Simulation summary

| compound | symmetry | case | method | result |
|---|---|---|---|---|
| MgSc4Al5 | P4/mmm | +1.5% biaxial strain in the (001) plane | optB86b-vdW | density of states within about 0.2 eV of the Fermi energy 0.576 states/eV per atom |
| Y2FeC | Immm | - | PBEsol+SOC | density of states within about 0.2 eV of the Fermi energy 0.808 states/eV per atom; largest atomic spin magnetic moment 0.860 μ_B; maximum absolute local orbital moment 0.015 μ_B |
| Sc5Bi4S | I4/mmm | - | HSE06 | density of states within about 0.2 eV of the Fermi energy 0.218 states/eV per atom |
| Ni3Pt4Cu | P4/mmm | - | PBEsol+SOC | density of states within about 0.2 eV of the Fermi energy 1.407 states/eV per atom; largest atomic spin magnetic moment 0.612 μ_B; maximum absolute local orbital moment 0.068 μ_B |
| HfFeH | Pmma | - | rVV10 | density of states within about 0.2 eV of the Fermi energy 0.356 states/eV per atom; spin polarization around the Fermi energy 66.67 %; largest atomic spin magnetic moment 1.069 μ_B; magnetocrystalline anisotropy energy E_MCA (positive favors an easy axis) -0.004 meV per atom; MAE per unit volume (positive for easy-axis anisotropy) -0.058 MJ/m³; orbital contribution to the magnetic moment of the most magnetic element 0.039 μ_B |
| ordered Ba0.5Sr0.5HgSb | P-3m1 | - | SCAN | density of states within about 0.2 eV of the Fermi energy 0.334 states/eV per atom |
| ZnPd2In | Fm-3m | - | WC | density of states within about 0.2 eV of the Fermi energy 0.369 states/eV per atom; mean Fermi velocity ⟨v_F⟩ 9.632 10⁵ m/s; Voigt–Reuss–Hill shear modulus 27.07 GPa; Young's modulus (Voigt–Reuss–Hill average) 76.71 GPa; single-crystal elastic constant C11 161.0 GPa; single-crystal elastic constant C12 150.6 GPa |
| Ni3AgPb2Bi | Cm | - | r2SCAN | density of states within about 0.2 eV of the Fermi energy 0.575 states/eV per atom |
| Zr3ReAl3Si2 | P-62m | +2% uniaxial strain along [0001] | r2SCAN | density of states within about 0.2 eV of the Fermi energy 0.507 states/eV per atom; strain energy 4.005 meV per atom; uniaxial stress (tension positive) 3.832 GPa |
| ZrVSi | P-62m | on the lattice of ZrTiSi | HSE06 | density of states within about 0.2 eV of the Fermi energy 0.425 states/eV per atom; spin polarization around the Fermi energy -54.06 %; largest atomic spin magnetic moment 2.118 μ_B |
| WTa6 | I4/mmm | - | r2SCAN | density of states within about 0.2 eV of the Fermi energy 1.127 states/eV per atom |
| CaNi2GeSi | P4/nmm | on the lattice of CaPt2GeSi | HISS | density of states within about 0.2 eV of the Fermi energy 0.340 states/eV per atom |